compound, space group, theory, result
Mn2GeO4, Pbam, r2SCAN+U, electric field gradient (EFG) V_zz at manganese nuclei -3.86 ×10²¹ V/m²; (V_xx − V_yy)/V_zz at the Mn site 0.22; abs(C_Q) for Mn 30.8 MHz; highest ν_NQR(Mn) 9.16 MHz; electric field gradient (EFG) V_zz at germanium nuclei -6.70 ×10²¹ V/m²; (V_xx − V_yy)/V_zz at the Ge site 0.65
YMn8Fe4, Cm, r2SCAN, electric field gradient (EFG) V_zz at yttrium nuclei 2.25 ×10²¹ V/m²; (V_xx − V_yy)/V_zz at the Y site 0.52
AgGaMg, "Pmma, No. 51", r2SCAN, electric field gradient (EFG) V_zz at gallium nuclei 6.42 ×10²¹ V/m²; (V_xx − V_yy)/V_zz at the Ga site 0.55; abs(C_Q) for Ga 26.6 MHz; highest ν_NQR(Ga) 13.9 MHz
SrCa2Pd2Pt7, R-3m, r2SCAN, electric field gradient (EFG) V_zz at strontium nuclei 5.40 ×10²¹ V/m²; (V_xx − V_yy)/V_zz at the Sr site 0.00; abs(C_Q) for Sr 39.8 MHz; highest ν_NQR(Sr) 6.64 MHz; electric field gradient (EFG) V_zz at calcium nuclei 0.34 ×10²¹ V/m²; (V_xx − V_yy)/V_zz at the Ca site 0.00
CdSeTeZn, "I2_12_12_1, No. 24", r2SCAN+rVV10, electric field gradient (EFG) V_zz at cadmium nuclei 2.18 ×10²¹ V/m²; (V_xx − V_yy)/V_zz at the Cd site 0.52; electric field gradient (EFG) V_zz at zinc nuclei 0.66 ×10²¹ V/m²; (V_xx − V_yy)/V_zz at the Zn site 0.38; abs(C_Q) for Zn 1.95 MHz; highest ν_NQR(Zn) 0.569 MHz
AuPdPtSn, "I-4m2, No. 119", r2SCAN, electric field gradient (EFG) V_zz at palladium nuclei 3.89 ×10²¹ V/m²; (V_xx − V_yy)/V_zz at the Pd site 0.00; abs(C_Q) for Pd 62.1 MHz; highest ν_NQR(Pd) 18.6 MHz; electric field gradient (EFG) V_zz at tin nuclei -6.44 ×10²¹ V/m²; (V_xx − V_yy)/V_zz at the Sn site 0.00
B6Co12Sc, "R-3m, No. 166", r2SCAN, electric field gradient (EFG) V_zz at scandium nuclei -2.24 ×10²¹ V/m²; (V_xx − V_yy)/V_zz at the Sc site 0.00; abs(C_Q) for Sc 11.9 MHz; highest ν_NQR(Sc) 2.55 MHz; electric field gradient (EFG) V_zz at boron nuclei 0.80 ×10²¹ V/m²; (V_xx − V_yy)/V_zz at the B site 0.67
LiSnRuO4, Imma, r2SCAN, electric field gradient (EFG) V_zz at lithium nuclei -0.12 ×10²¹ V/m²; (V_xx − V_yy)/V_zz at the Li site 0.29; abs(C_Q) for Li 0.118 MHz; highest ν_NQR(Li) 0.060 MHz; electric field gradient (EFG) V_zz at tin nuclei -8.30 ×10²¹ V/m²; (V_xx − V_yy)/V_zz at the Sn site 0.80
As4Ba3Ca3P2, "P-62m, No. 189", r2SCAN+rVV10, electric field gradient (EFG) V_zz at phosphorus nuclei 13.5 ×10²¹ V/m²; (V_xx − V_yy)/V_zz at the P site 0.00
GeNiRh3, "Cmcm, No. 63", r2SCAN, electric field gradient (EFG) V_zz at nickel nuclei 0.33 ×10²¹ V/m²; (V_xx − V_yy)/V_zz at the Ni site 0.97; abs(C_Q) for Ni 1.30 MHz; highest ν_NQR(Ni) 0.743 MHz; electric field gradient (EFG) V_zz at germanium nuclei -2.15 ×10²¹ V/m²; (V_xx − V_yy)/V_zz at the Ge site 0.98
NiRh2, "P4/nmm, No. 129", r2SCAN, electric field gradient (EFG) V_zz at nickel nuclei -2.21 ×10²¹ V/m²; (V_xx − V_yy)/V_zz at the Ni site 0.00; abs(C_Q) for Ni 8.64 MHz; highest ν_NQR(Ni) 4.32 MHz
Y3Mg3Ag2, P-62m, r2SCAN, electric field gradient (EFG) V_zz at silver nuclei 5.89 ×10²¹ V/m²; (V_xx − V_yy)/V_zz at the Ag site 0.00
CoY2Zn, "Amm2, No. 38", r2SCAN, electric field gradient (EFG) V_zz at cobalt nuclei 3.52 ×10²¹ V/m²; (V_xx − V_yy)/V_zz at the Co site 0.57; abs(C_Q) for Co 35.7 MHz; highest ν_NQR(Co) 7.39 MHz; electric field gradient (EFG) V_zz at zinc nuclei -5.86 ×10²¹ V/m²; (V_xx − V_yy)/V_zz at the Zn site 0.78
MgAu3Zn2, Cmmm, r2SCAN, electric field gradient (EFG) V_zz at magnesium nuclei -0.17 ×10²¹ V/m²; (V_xx − V_yy)/V_zz at the Mg site 0.50; abs(C_Q) for Mg 0.795 MHz; highest ν_NQR(Mg) 0.228 MHz
AgRhSr2, "P2_1/m, No. 11", r2SCAN, electric field gradient (EFG) V_zz at rhodium nuclei 4.60 ×10²¹ V/m²; (V_xx − V_yy)/V_zz at the Rh site 0.15; electric field gradient (EFG) V_zz at silver nuclei 8.57 ×10²¹ V/m²; (V_xx − V_yy)/V_zz at the Ag site 0.84
Ba2NpO6Tl, "C2/m, No. 12", r2SCAN, electric field gradient (EFG) V_zz at thallium nuclei -9.98 ×10²¹ V/m²; (V_xx − V_yy)/V_zz at the Tl site 0.68; electric field gradient (EFG) V_zz at barium nuclei -9.83 ×10²¹ V/m²; (V_xx − V_yy)/V_zz at the Ba site 0.84; abs(C_Q) for Ba 56.1 MHz; highest ν_NQR(Ba) 31.1 MHz
Br6CsNaSn, "P312, No. 149", r2SCAN+rVV10, electric field gradient (EFG) V_zz at cesium nuclei -4.97 ×10²¹ V/m²; (V_xx − V_yy)/V_zz at the Cs site 0.00; abs(C_Q) for Cs 0.412 MHz; highest ν_NQR(Cs) 0.088 MHz; electric field gradient (EFG) V_zz at sodium nuclei 0.26 ×10²¹ V/m²; (V_xx − V_yy)/V_zz at the Na site 0.00
Au6Ca2Sr, "Immm, No. 71", r2SCAN, electric field gradient (EFG) V_zz at strontium nuclei -2.66 ×10²¹ V/m²; (V_xx − V_yy)/V_zz at the Sr site 0.39; abs(C_Q) for Sr 19.6 MHz; highest ν_NQR(Sr) 3.23 MHz; electric field gradient (EFG) V_zz at calcium nuclei 0.74 ×10²¹ V/m²; (V_xx − V_yy)/V_zz at the Ca site 0.59
Tl3V5O14, P31m, r2SCAN, electric field gradient (EFG) V_zz at thallium nuclei 5.12 ×10²¹ V/m²; (V_xx − V_yy)/V_zz at the Tl site 0.74
Br8Ga2InRb, "P-3, No. 147", r2SCAN+rVV10, electric field gradient (EFG) V_zz at rubidium nuclei 0.179 ×10²¹ V/m²; (V_xx − V_yy)/V_zz at the Rb site 0.00; abs(C_Q) for Rb 0.577 MHz; highest ν_NQR(Rb) 0.288 MHz; electric field gradient (EFG) V_zz at indium nuclei -3.08 ×10²¹ V/m²; (V_xx − V_yy)/V_zz at the In site 0.00
CuMo3O10·H2O, "Pnma, No. 62", r2SCAN+U, electric field gradient (EFG) V_zz at copper nuclei 24.8 ×10²¹ V/m²; (V_xx − V_yy)/V_zz at the Cu site 0.13; abs(C_Q) for Cu 132 MHz; highest ν_NQR(Cu) 66.2 MHz; electric field gradient (EFG) V_zz at hydrogen nuclei 3.75 ×10²¹ V/m²; (V_xx − V_yy)/V_zz at the H site 0.12
AgF3Ni, "R-3c, No. 167", r2SCAN+U, electric field gradient (EFG) V_zz at fluorine nuclei 8.16 ×10²¹ V/m²; (V_xx − V_yy)/V_zz at the F site 0.34
CeMgPt, P-62m, r2SCAN, electric field gradient (EFG) V_zz at magnesium nuclei 0.78 ×10²¹ V/m²; (V_xx − V_yy)/V_zz at the Mg site 0.39; abs(C_Q) for Mg 3.78 MHz; highest ν_NQR(Mg) 1.10 MHz
CaZn5Al7, Imm2, r2SCAN, electric field gradient (EFG) V_zz at calcium nuclei -0.62 ×10²¹ V/m²; (V_xx − V_yy)/V_zz at the Ca site 0.98; abs(C_Q) for Ca 0.614 MHz; highest ν_NQR(Ca) 0.118 MHz